Calculated properties

a learned potential (on structures that it relaxed and DFT didn't) predicts that Ge2O10Zr3 in I41/a (ion: O, by: vacancy, directions: 1) has a diffusion barrier of oxygen vacancies along the easiest route, computed with a machine-learning force field (MLFF) of 1.43 eV.
a learned potential (on structures that it relaxed and DFT didn't) gives beta-lead(II) oxide (ion: O, by: vacancy, directions: 1) a diffusion barrier of oxygen vacancies along the easiest route, computed with a machine-learning force field (MLFF) of 0.08 eV.
a learned potential (on structures that it relaxed and DFT didn't) predicts that K2O2Zn in Ibam (ion: O, by: vacancy, directions: 1) has a diffusion barrier of oxygen vacancies along the easiest route, computed with a machine-learning force field (MLFF) of 0.47 eV.
a learned potential (on structures that it relaxed and DFT didn't) predicts that O7SbY3 in Cmcm (ion: O, by: vacancy, directions: 1) has a diffusion barrier of oxygen vacancies along the easiest route, computed with a machine-learning force field (MLFF) of 0.98 eV.
a learned potential (on structures that it relaxed and DFT didn't) predicts that CaBiNiSbO6 in Pc (ion: O, by: vacancy, directions: 1) has a diffusion barrier of oxygen vacancies along the easiest route, computed with a machine-learning force field (MLFF) of 1.41 eV.
a learned potential (on structures that it relaxed and DFT didn't) predicts that Zr5Ge3O16 in P-4 (ion: O, by: vacancy, directions: 1) has a diffusion barrier of oxygen vacancies along the easiest route, computed with a machine-learning force field (MLFF) of 1.37 eV.
a learned potential (on structures that it relaxed and DFT didn't) gives CdLaNbO7Ti in Imma (ion: O, by: vacancy, directions: 1) a diffusion barrier of oxygen vacancies along the easiest route, computed with a machine-learning force field (MLFF) of 0.72 eV.
a learned potential (on structures that it relaxed and DFT didn't) gives CaFO4ScTi in Pnma (ion: O, by: vacancy, directions: 1) (remark: here with no correction for the supercell's size) a diffusion barrier of oxygen vacancies along the easiest route, computed with a machine-learning force field (MLFF) of 0.52 eV.
a learned potential (on structures that it relaxed and DFT didn't) predicts that BiCuO2 in P21/m (ion: O, by: vacancy, directions: 1) has a diffusion barrier of oxygen vacancies along the easiest route, computed with a machine-learning force field (MLFF) of 0.46 eV.
a learned potential (on structures that it relaxed and DFT didn't) predicts that Mg5ZnO6 in C2/m (ion: O, by: vacancy, directions: 1) has a diffusion barrier of oxygen vacancies along the easiest route, computed with a machine-learning force field (MLFF) of 2.08 eV.
a learned potential (on structures that it relaxed and DFT didn't) predicts that CaHfO3 in R-3 (ion: O, by: vacancy, directions: 1) has a diffusion barrier of oxygen vacancies along the easiest route, computed with a machine-learning force field (MLFF) of 0.94 eV.
a learned potential (on structures that it relaxed and DFT didn't) predicts that Al4Bi2O9 in Pbam (ion: O, by: vacancy, directions: 1) has a diffusion barrier of oxygen vacancies along the easiest route, computed with a machine-learning force field (MLFF) of 1.55 eV.
a learned potential (on structures that it relaxed and DFT didn't) predicts that AlCrO3 in R-3 (ion: O, by: vacancy, directions: 1) has a diffusion barrier of oxygen vacancies along the easiest route, computed with a machine-learning force field (MLFF) of 1.76 eV.
a learned potential (on structures that it relaxed and DFT didn't) gives SnO (tin monoxide) in Pca21 (ion: O, by: vacancy, directions: 1) (remark: here with no correction for the supercell's size) a diffusion barrier of oxygen vacancies along the easiest route, computed with a machine-learning force field (MLFF) of 0.28 eV.
a learned potential (on structures that it relaxed and DFT didn't) predicts that Li4WO5 in P-1 (ion: O, by: vacancy, directions: 1) has a diffusion barrier of oxygen vacancies along the easiest route, computed with a machine-learning force field (MLFF) of 2.42 eV.
a learned potential (on structures that it relaxed and DFT didn't) gives TiO2-II in Pbcn (ion: O, by: vacancy, directions: 1) a diffusion barrier of oxygen vacancies along the easiest route, computed with a machine-learning force field (MLFF) of 1.24 eV.
a learned potential (on structures that it relaxed and DFT didn't) gives La2HfO5 in Pnma (ion: O, by: vacancy, directions: 1) a diffusion barrier of oxygen vacancies along the easiest route, computed with a machine-learning force field (MLFF) of 1.07 eV.
a learned potential (on structures that it relaxed and DFT didn't) predicts that CoMg6O7 in R-3 (ion: O, by: vacancy, directions: 1) has a diffusion barrier of oxygen vacancies along the easiest route, computed with a machine-learning force field (MLFF) of 2.09 eV.
a learned potential (on structures that it relaxed and DFT didn't) gives Ca7Cu17O24 in Pmm2 (ion: O, by: vacancy, directions: 1) a diffusion barrier of oxygen vacancies along the easiest route, computed with a machine-learning force field (MLFF) of 1.52 eV.
a learned potential (on structures that it relaxed and DFT didn't) predicts that CaMgO6SrTe in Pc (ion: O, by: vacancy, directions: 1) has a diffusion barrier of oxygen vacancies along the easiest route, computed with a machine-learning force field (MLFF) of 1.74 eV.